Computed values

Calculations on As at the N position paired with the N vacancy in α-gallium nitride (overall spin moment 0 μB when the defect charge is +1, 1 μB when it is 0, metastable arrangement when it is +1) with r²SCAN (remark: such barriers missed their lab check, and real ones can be far lower) yield a classical electron-capture energy barrier from the crossing of the configuration-coordinate curves, initial charge +1 of 0.04 eV, a Marcus activation energy for electron capture by the defect in charge state +1 of 0.03 eV, an Eb,p (classical, CC diagram, q = 0 before capture) of 0.76 eV and a non-radiative hole-capture barrier by Marcus theory, starting from charge state 0 of 0.62 eV.
With HISS, we obtain for K at the Ga position in monoclinic gallium(III) oxide (at the Ga site with 6 O neighbors (average distance 2.00 Å), spin moment 1 μB in the +1 charge state and 0 μB in the 0 charge state) (remark: the same atoms are lower as another defect; such barriers missed their lab check, and real ones can be far lower) a classical electron-capture energy barrier from the crossing of the configuration-coordinate curves, initial charge +1 of 0.94 eV and a Marcus activation energy for electron capture by the defect in charge state +1 of 0.99 eV.
Calculations on Mg at the Hf position paired with the O vacancy in HZO (HfZrO4) [Pc] (at an O site coordinated by 2 Hf and 1 Zr (mean distance 2.11 Å), magnetic moment 1 μB in charge state +1 and 0 μB in charge state 0) with r²SCAN (remark: one charge is never the lowest (negative U); such barriers missed their lab check, and real ones can be far lower) yield a classical electron-capture energy barrier from the crossing of the configuration-coordinate curves, initial charge +1 of 2.05 eV.
Calculations on C at the O position in corundum (aluminum oxide) (spin magnetic moments of 0 and 1 μB in charge states +2 and +1, respectively) with HISS (remark: it has rearranged away from the named sites; a lower electronic state was found; one charge is never the lowest (negative U); the carrier changes its orbital on the way; such barriers missed their lab check, and real ones can be far lower) yield an Eb,p (classical, CC diagram, q = +1 before capture) of 0.30 eV.
With r²SCAN, we obtain for C on O's site next to Sn on Hf's site in monoclinic HfO2 [P21/c] (on the O site with 3 Hf neighbours at a mean 2.08 Å, net spin 0 μB at charge +2 and 1 μB at charge +1, in a metastable form at charge +1) (remark: it has rearranged away from the named sites; one charge is never the lowest (negative U); the host also self-traps holes; such barriers missed their lab check, and real ones can be far lower) an Eb,p (classical, CC diagram, q = +1 before capture) of 2.34 eV.
Calculations on N at the O position in tetragonal zirconium silicate (ZrSiO4) [I41/amd] (spin magnetic moments of 1 and 0 μB in charge states 0 and -1, respectively) with HSE (remark: such barriers missed their lab check, and real ones can be far lower) yield a classical electron-capture energy barrier from the crossing of the configuration-coordinate curves, initial charge 0 of 1.73 eV, a Marcus activation energy for electron capture by the defect in charge state 0 of 1.50 eV and a non-radiative hole-capture barrier by Marcus theory, starting from charge state -1 of 0.31 eV.
With HSE, we obtain for Ba at the Zr position in monoclinic zirconium dioxide [P21/c] (spin magnetic moments of 2 and 1 μB in charge states +2 and +1, respectively) (remark: the same atoms are lower as another defect; the carrier changes its orbital on the way; from an extrapolated curve; such barriers missed their lab check, and real ones can be far lower) a classical electron-capture energy barrier from the crossing of the configuration-coordinate curves, initial charge +2 of 1.78 eV and a Marcus activation energy for electron capture by the defect in charge state +2 of 2.15 eV.
Calculations on F at the O position paired with the In vacancy in cubic indium(III) oxide (at the In site with 6 O neighbors (average distance 2.19 Å), spin moment 1 μB in the -1 charge state and 0 μB in the -2 charge state) with DD-r2SCAN (remark: one charge is never the lowest (negative U); the host also self-traps holes; from an extrapolated curve; such barriers missed their lab check, and real ones can be far lower) yield an Eb,p (classical, CC diagram, q = -2 before capture) of 0.35 eV.
Calculations on the Ca vacancy in alpha-calcium fluoride (spin magnetic moments of 0 and 1 μB in charge states 0 and -1, respectively) with r²SCAN (remark: one vibration describes it poorly; from an extrapolated curve; such barriers missed their lab check, and real ones can be far lower) yield an Eb,p (classical, CC diagram, q = -1 before capture) of 0.36 eV.
With r²SCAN, we obtain for S at the As position paired with the Ga vacancy in ZB gallium arsenide (spin magnetic moments of 2 and 1 μB in charge states 0 and -1, respectively) (remark: the spin is unsure; depends on the cell's size; from an extrapolated curve; such barriers missed their lab check, and real ones can be far lower) an Eb,p (classical, CC diagram, q = -1 before capture) of 0.00 eV and a non-radiative hole-capture barrier by Marcus theory, starting from charge state -1 of 0.00 eV.
With HISS, we obtain for Al at the Si position paired with a H interstitial in β-silicon nitride (spin magnetic moments of 1 and 0 μB in charge states -1 and -2, respectively) (remark: one charge is never the lowest (negative U); it has rearranged away from the named sites; the pair isn't bound at some charges; one vibration describes it poorly; such barriers missed their lab check, and real ones can be far lower) a classical electron-capture energy barrier from the crossing of the configuration-coordinate curves, initial charge -1 of 0.83 eV, a Marcus activation energy for electron capture by the defect in charge state -1 of 0.07 eV, an Eb,p (classical, CC diagram, q = -2 before capture) of 0.96 eV and a non-radiative hole-capture barrier by Marcus theory, starting from charge state -2 of 0.36 eV.
With DD-r2SCAN, we obtain for Mg on Si's site next to interstitial F in 4H-SiC [P63mc] (on the quasi-cubic site of Si, net spin 1 μB at charge 0 and 0 μB at charge -1) (remark: the carrier changes its orbital on the way; one vibration describes it poorly; from an extrapolated curve; such barriers missed their lab check, and real ones can be far lower) an Eb,p (classical, CC diagram, q = -1 before capture) of 0.71 eV.
With HSE, we obtain for Zn at the Y position in cubic yttria (yttrium site having 6 oxygen neighbours, mean distance 2.28 Å, excess of spin-up over spin-down worth 3 μB at charge +2 and 2 μB at charge +1, charge +1 relaxed to a metastable form) (remark: the same atoms are lower as another defect; the spin is unsure; the carrier changes its orbital on the way; the host also self-traps holes; such barriers missed their lab check, and real ones can be far lower) an Eb,p (classical, CC diagram, q = +1 before capture) of 0.11 eV.
Calculations on Co on La's site in hexagonal La2O3 [P-3m1] (net spin 6 μB at charge +2 and 5 μB at charge +1) with r²SCAN (remark: the same atoms are lower as another defect; the spin is unsure; one charge would lose its carrier to a band; the host also self-traps holes; from an extrapolated curve; such barriers missed their lab check, and real ones can be far lower) yield an Eb,p (classical, CC diagram, q = +1 before capture) of 0.20 eV and a non-radiative hole-capture barrier by Marcus theory, starting from charge state +1 of 0.21 eV.
Calculations on N at the O position paired with the Zn vacancy in monoclinic IGZO (InGaZnO4) [P2/m] (with an ordered cation distribution, O site with local environment 2 Ga + 2 Zn, mean neighbour distance 1.99 Å, net spin moment 1 μB when the charge is +2 and 2 μB when it is +1, in a metastable geometry when it is +2) with HSE (remark: the same atoms are lower as another defect; the carrier changes its orbital on the way; such barriers missed their lab check, and real ones can be far lower) yield a classical electron-capture energy barrier from the crossing of the configuration-coordinate curves, initial charge +2 of 0.00 eV, a Marcus activation energy for electron capture by the defect in charge state +2 of 0.00 eV and a non-radiative hole-capture barrier by Marcus theory, starting from charge state +1 of 0.02 eV.
Calculations on Al at the Si position paired with C at the Si position in alpha-quartz silica (spin magnetic moments of 1 and 0 μB in charge states 0 and -1, respectively) with HSE (remark: the carrier changes its orbital on the way; one vibration describes it poorly; from an extrapolated curve; such barriers missed their lab check, and real ones can be far lower) yield an Eb,p (classical, CC diagram, q = -1 before capture) of 0.04 eV.
Calculations on Mn at the Mg position in cubic magnesium oxide (MgO) [Fm-3m] (spin magnetic moments of 3 and 4 μB in charge states +2 and +1, respectively) with HSE (remark: the carrier changes its orbital on the way; from an extrapolated curve; such barriers missed their lab check, and real ones can be far lower) yield a classical electron-capture energy barrier from the crossing of the configuration-coordinate curves, initial charge +2 of 1.86 eV.
Calculations on Co on Ge's site in rutile GeO2 [P42/mnm] (net spin 1 μB at charge 0 and 0 μB at charge -1) with r²SCAN (remark: a lower electronic state was found; such barriers missed their lab check, and real ones can be far lower) yield a classical electron-capture energy barrier from the crossing of the configuration-coordinate curves, initial charge 0 of 0.39 eV, a Marcus activation energy for electron capture by the defect in charge state 0 of 0.42 eV and a non-radiative hole-capture barrier by Marcus theory, starting from charge state -1 of 0.01 eV.
Calculations on Sc at the Sn position in rutile tin dioxide [P42/mnm] (spin magnetic moments of 1 and 0 μB in charge states 0 and -1, respectively) with HSE (remark: the carrier changes its orbital on the way; such barriers missed their lab check, and real ones can be far lower) yield a classical electron-capture energy barrier from the crossing of the configuration-coordinate curves, initial charge 0 of 0.18 eV.
Calculations on As at the N position in wurtzite aluminum nitride [P63mc] (spin magnetic moments of 2 and 1 μB in charge states +2 and +1, respectively) with r²SCAN (remark: the spin is unsure; such barriers missed their lab check, and real ones can be far lower) yield an Eb,p (classical, CC diagram, q = +1 before capture) of 0.08 eV and a non-radiative hole-capture barrier by Marcus theory, starting from charge state +1 of 0.08 eV.
Calculations on Cr at the B position in zinc-blende boron arsenide (spin magnetic moments of 2 and 3 μB in charge states +1 and 0, respectively) with DD-r2SCAN (remark: may be a broken-symmetry spin state; from an extrapolated curve; such barriers missed their lab check, and real ones can be far lower) yield an Eb,p (classical, CC diagram, q = 0 before capture) of 0.05 eV.
With HISS, we obtain for Pt at the Ti position in rutile (titanium dioxide) (spin magnetic moments of 1 and 0 μB in charge states -1 and -2, respectively) (remark: the spin is unsure; a lower electronic state was found; depends on the cell's size; such barriers missed their lab check, and real ones can be far lower) a classical electron-capture energy barrier from the crossing of the configuration-coordinate curves, initial charge -1 of 0.03 eV and a Marcus activation energy for electron capture by the defect in charge state -1 of 0.04 eV.
Calculations on vanadium at the Al position in rhombohedral LAO [R-3c] (spin magnetic moments of 0 and 1 μB in charge states +2 and +1, respectively) with DD-r2SCAN (remark: such barriers missed their lab check, and real ones can be far lower) yield an Eb,p (classical, CC diagram, q = +1 before capture) of 0.22 eV and a non-radiative hole-capture barrier by Marcus theory, starting from charge state +1 of 0.19 eV.
Calculations on Os at the Zn position in wurtzite zinc oxide (spin magnetic moments of 1 and 0 μB in charge states +3 and +2, respectively) with HSE (remark: such barriers missed their lab check, and real ones can be far lower) yield a classical electron-capture energy barrier from the crossing of the configuration-coordinate curves, initial charge +3 of 0.13 eV, a Marcus activation energy for electron capture by the defect in charge state +3 of 0.15 eV and a non-radiative hole-capture barrier by Marcus theory, starting from charge state +2 of 0.01 eV.